DFT results

Q: What does anisotropic Eliashberg theory in PBEsol give for Li₂PdAl (space group F4̄3m, #216)?
A: The T_c obtained by solving the anisotropic Eliashberg equations is 0.1 K.

Task: estimate the DFT-r2SCAN result for YThCu₄ (space group Imm2, #44).
Answer: total magnetic moment per atom 0.0 μB/atom